Simulation summary

Calculations on ordered Mg0.75Cd0.25O (100) (space group I4/mmm) with r2SCAN meta-GGA yield a surface formation energy of 0.8 J/m2. Calculations on Ba8BiZn4W3O24 (110) (space group Pm-3m) with r2SCAN meta-GGA yield a surface formation energy of 1.0 J/m2. Calculations on Al4TiO8 (20-1) (space group C2/m) with r2SCAN meta-GGA yield a surface formation energy of 1.1 J/m2. Calculations on Li4CuGa2SbS8 (space group Pc) with an optimally tuned hybrid with spin-orbit coupling yield a theoretical VBM–CBM gap of 2.8 eV. Calculations on Hf2ZrB6 (space group P6/mmm) with r2SCAN meta-GGA yield a bulk elastic modulus of 252 GPa. With r2SCAN+rVV10, we obtain for InBi (space group Cmcm) a formation energy of 0.0 eV atom⁻¹. Calculations on CsZr3N4 (space group P63/mmc) with r2SCAN+rVV10 yield a G of 88 GPa and a Young's modulus of 223 GPa. Calculations on Sc17HfZr7Al15C32 (space group Cm) with r2SCAN meta-GGA yield a net magnetic moment μ of 0.0 μB/atom. With r2SCAN meta-GGA, we obtain for Ba2IrO3 (space group Immm) a formation energy of -2.1 eV atom⁻¹. With r2SCAN+D4, we obtain for TiMoTe4 (space group Pmn21) a volume per atom of 28 Å3/atom. With r2SCAN+U, we obtain for Ni9O14 (space group P-1) a bulk elastic modulus of 186 GPa. With r2SCAN meta-GGA, we obtain for Rb3Sc7Zr3S15 (space group Cm) a net magnetic moment μ of 0.0 μB/atom. Calculations on FeReO5 (100) (space group Cc) with r2SCAN+U+rVV10 (remark: perhaps lowered by a distortion) yield a surface formation energy of 0.4 J/m2. With the study of doping limits (r2SCAN+rVV10, against HSE06's band edges), we obtain for ordered CaTe0.5Se0.5 (space group Pmmn) a p-type Fermi level limit above E_v of -0.64 eV, an n-type doping limit (E_CBM − E_F) of -1.16 eV and a larger of the n-type and p-type doping limits of -0.64 eV. Calculations on Ta10As3Se2 (space group Cmme) with r2SCAN+rVV10 yield a volume per atom of 18 Å3/atom. Calculations on Os2TiGe (space group Fm-3m) with r2SCAN meta-GGA yield a G of 133 GPa and a Young's modulus of 344 GPa. With r2SCAN meta-GGA, we obtain for KScSe2 (space group R-3m) a volume per atom of 26 Å3/atom. Calculations on Ca4Ta2O9 (space group P-3c1) with r2SCAN meta-GGA yield a G of 57 GPa and a Young's modulus of 148 GPa. Calculations on ScZrMo4 (space group F-43m) with r2SCAN, with faces that a learned potential relaxed and DFT didn't yield an E_f (5 nm NP, from slabs relaxed by MLIP, not DFT) of 0.333 eV atom⁻¹. Calculations on MgSi2B12 (space group Pbcm) with r2SCAN meta-GGA yield a net magnetic moment μ of 0.0 μB/atom. With HSE06 hybrid DFT, we obtain for NaZn2Ta2F15 (space group R-3c) a theoretical VBM–CBM gap of 7.3 eV. Calculations on AgInTe2 (space group P-4m2) with r2SCAN+rVV10 yield a net magnetic moment μ of 0.0 μB/atom. Calculations on RhIrPt (space group P4/nmm) with r2SCAN meta-GGA yield a formation energy of 0.0 eV atom⁻¹. Calculations on Zr6ON (space group R32) with r2SCAN meta-GGA yield a net magnetic moment μ of 0.0 μB/atom. With the study of adsorption in HSE06+D4 (starting from r2SCAN+rVV10's structures), we obtain for RhSbS (010) (space group Pca21) (slab: large) a HSE06-D4 adsorption energy of CO of -1.56 eV. With r2SCAN meta-GGA, we obtain for RbAg2VSe3S (space group P1) a formation energy of -0.7 eV atom⁻¹. With r2SCAN meta-GGA, we obtain for the (11-22) surface of Zr3Ta6C8 (space group P-31m) (remark: on (11−22), N next to Zr, H to C) an E_FS(NH3 dissociation, adjacent fragments, r²SCAN) of -0.43 eV. With HSE06 hybrid DFT, we obtain for In2SbP (space group I-42d) a theoretical direct band gap of 0.75 eV and a theoretical energy gap including spin-orbit interaction of 0.63 eV. With r2SCAN meta-GGA, we obtain for YRhWO6 (space group Pna21) a net magnetic moment μ of 0.0 μB/atom. With r2SCAN meta-GGA, we obtain for a V_N⁰ center in Nowotny–Juza LiZnN a change in total cell magnetization due to one vacancy of 0.00 Bohr magnetons. Calculations on Ca3CdO4 (space group Cmmm) with r2SCAN meta-GGA yield a formation energy of -2.7 eV atom⁻¹. Calculations on chalcopyrite-ordered GaSb0.5As0.5 (116) with r2SCAN+rVV10 yield a surface formation energy of 0.9 J/m2.